DFT results

When ReBa2GeO6 in P-3m1, #164 is calculated with GGA-PBE (remark: doubtful: it includes the strain energy of another functional's geometry), the energy of mixing from BaReO3 and BaGeO3 in the P63/mmc structure is 61.68 meV/atom.